Q: What does PBE0 give for CdMnSe2 (space group R3m) (remark: not the ground state)?
A: The computed band gap E_g is 2.10 eV.

Q: What does DD-PBE0 give for tetragonal SrLiSeF (space group P4/nmm, No. 129)?
A: The computed band gap E_g is 4.78 eV.

Q: What does M06-HF give for orthorhombic Al2PSb (space group Fdd2, No. 43) (I-42d order)?
A: The computed band gap E_g is 5.64 eV.

Q: What does HSE06 give for orthorhombic Bi2TeO6 (space group Aea2, No. 41)?
A: The computed band gap E_g is 2.75 eV.